Computed values

We ran RPBE//rev-vdW-DF2 on the (111) facet of Rh2Si in Pnma (outer planes as cut: Rh/Si/Si/Rh at depths of 0.0/0.6/0.8/0.9 Å, axes: 5.5 × 3.9 × 7.4 Å) (remark: not checked against measurements) and found that its E_vac − EF is 4.32 eV.
When the (01-14) facet of elemental ruthenium (Ru) in P63/mmc (non-reconstructed, misoriented from the (0001) plane) is calculated with LDA on rescaled PBEsol geometries (remark: not checked against measurements), the E_vac − EF is 4.87 eV. In experiments on Ru (hcp, P63/mmc), the work function is 4.71 eV (298 K).
We ran DFT-PBEsol on a single pseudomorphic atomic layer of Zn on Cu(111) (remark: the added element's arrangement is assumed) and found that its E_vac − EF is 4.63 eV.
We ran DFT-PBEsol on the (112) facet of aluminium (Al) in Fm-3m (non-reconstructed, misoriented from the (111) plane) (remark: not checked against measurements) and found that its E_vac − EF is 4.20 eV. Experimentally, Al (Fm-3m) has a work function of 4.25 eV.
We ran optB88-vdW//rev-vdW-DF2 on the (012) facet of dinickel silicide (Ni2Si) in Pnma (outer planes as cut: Si/Si/Ni/Ni at depths of 0.0/0.1/0.4/0.5 Å, axes: 5.0 × 3.7 × 7.0 Å) (remark: not checked against measurements) and found that its E_vac − EF is 5.13 eV. As measured, Ni2Si (Pnma) has a work function of 4.94 eV.
When the (101) surface of Al3Ti in I4/mmm (outer planes as cut: Al/Ti/Al/Al at depths of 0.0/0.9/1.8/2.6 Å, axes: 3.8 × 3.8 × 8.6 Å) is calculated with rev-vdW-DF2 (remark: not checked against measurements), the E_vac − EF is 4.51 eV.
When cleavage through a sheet of Bi on Si sites in the (111) plane of elemental silicon (Si) in Fd-3m (1.95 Bi atoms/nm² (1 per 4 primitive surface cells), charge-neutral supercell, cleaved between atomic layers 2.36 Å apart, Bi on the relaxed cleavage surface) is calculated with DFT (r2SCAN) (remark: may depend on the slab's thickness), the E_vac − EF (of the face with Bi) is 4.59 eV.
We ran optB88-vdW//rev-vdW-DF2 on the (0001) facet of tantalum disilicide (TaSi2) in P6422 (remark: not checked against measurements) and found that its E_vac − EF is 4.45 eV. Measurements on TaSi2 (P6222) find a work function of 4.71 eV (298 K).